r2SCAN predicts that hexagonal Ce₃CuGeS₇ in No. 173 (at 300 K) has a lattice thermal conductivity along the a axis of 2.0 W/(m·K), a κ_lat (b axis) of 2.0 W/(m·K) and a κL along c of 2.7 W/(m·K). r2SCAN+rVV10 gives hexagonal SrIn₂As₂ in No. 194 (at 600 K) a lattice heat conductivity of 2.6 W/(m·K), a lattice thermal conductivity κ_pure of isotopically pure material of 2.6 W/(m·K), a lattice thermal conductivity at a grain size of 100 nm of 1.9 W/(m·K), a lattice component of thermal diffusivity of 1.8 mm²/s, a volumetric heat capacity at constant volume of 1.46 MJ/(m³ K) and a heat-capacity-weighted relative anharmonic linewidth (% of phonon frequency) of 2.1. r2SCAN gives orthorhombic barium disilicide (at 600 K) a lattice heat conductivity of 0.78 W/(m·K), a lattice thermal conductivity κ_pure of isotopically pure material of 0.78 W/(m·K), a lattice thermal conductivity at a grain size of 100 nm of 0.63 W/(m·K), a lattice component of thermal diffusivity of 0.57 mm²/s, a volumetric heat capacity at constant volume of 1.37 MJ/(m³ K) and a heat-capacity-weighted relative anharmonic linewidth (% of phonon frequency) of 7.0. r2SCAN+rVV10 predicts that cubic Ce₃Pt₃Bi₄ in No. 220 (at 300 K) (remark: metallic, and in good metals electrons carry most of the heat; the lattice part leaves out scattering by electrons, so may be too high) has a lattice heat conductivity of 1.5 W/(m·K), a lattice thermal conductivity κ_pure of isotopically pure material of 1.5 W/(m·K), a lattice thermal conductivity at a grain size of 100 nm of 1.0 W/(m·K), a lattice component of thermal diffusivity of 0.93 mm²/s, a volumetric heat capacity at constant volume of 1.62 MJ/(m³ K) and a heat-capacity-weighted relative anharmonic linewidth (% of phonon frequency) of 1.8.